DFT results

r2SCAN run on 211 MAX phase vanadium aluminum carbide, Zr-on-vanadium substitution, 1 in 16 finished: energy of substitution = 0.58 eV
HISS run on TiTaAl4 [#119], neutral Al vacancy (next to 8 Al and 4 Ta), 24-atom cell finished: density of states within about 0.4 eV of the Fermi energy = 0.339 states/eV per atom
HSE12 run on Y7LuAsP3Te4 [#12], far pair (remark: doubtful: it includes the strain energy of another functional's geometry) finished: pair binding energy (negative = bound) = 0.014 eV
r2SCAN+D3(BJ) run on TiSn4S8Se2 [C2/m] finished: hole conductivity effective mass (directional harmonic mean) = 0.443 m₀
PBEsol run on La2PdAu3Ge4 [#99], Ag-on-Au substitution (5-fold site), 1 in 12 finished: energy of substitution = 0.68 eV
HSE06 run on TiW5AlCu [Pmm2] finished: calculated bandgap energy = 0.00 eV
SevenNet-0 (machine-learned potential) run on MgCdZnO3 [#115], neutral O vacancy (next to 2 Cd and 2 Zn), 48-atom cell, from the pure elements finished: ΔEf = 3.43 eV
PBEsol run on In3P2Sb [#36], (110) surface plane, 8.4 Å film finished: electron affinity (EA) = 3.87 eV